| Compound | Space group | Method | Remark | Pugh ratio (K/G) | Longitudinal wave speed c$_L$ [km s⁻¹] | Transverse sound velocity [km s⁻¹] | Mean sound velocity v$_m$ [km s⁻¹] | Debye temperature θ$_D$ [K] | Lower limit of lattice thermal conductivity [W m⁻¹ K⁻¹] |
|---|---|---|---|---|---|---|---|---|---|
| CaAgSn | P-6m2 | r2SCAN meta-GGA | metallic, and in good metals electrons carry most of the heat | 1.58 | 4.01 | 2.35 | 2.61 | 267 | 0.57 |